According to r2SCAN+U, BiF6MnNa in P-31c has a mean Na Bader volume of 7.8 Å³, a mean Bi Bader volume of 17.8 Å³, a mean Mn Bader volume of 9.9 Å³ and a mean F Bader volume of 16.2 Å³.